Calculated properties

* fourth intermediate in the aqueous cleavage of the Hf-N bond of Hf(NH2)3-NHHf(NH2)3 (a cluster model of a nitrogen-rich nitride of Hf) by HF2⁻, 3 further explicit waters, etchant at 1 mol/L, a path on which the metal first binds the new group; at this point: with the bond whole and a new group other than water on the metal: ωB97M-V/SMD//B3LYP-D4 Hf-N Wiberg bond order (bond to the leaving group) 0.47, intrinsic atomic orbital charge on the central Hf 1.67 e, intrinsic atomic orbital charge on the leaving N -0.94 e